Calculated properties

MS2 predicts that Sn3Mg2O8 (C2/m) (remark: doubtful: it includes the strain energy of another functional's geometry) has a heat of formation of -2.0 eV atom⁻¹.
MACE-MPA-0 (machine-learned potential) gives AuInBi (P3m1) a heat of formation of -0.1 eV atom⁻¹.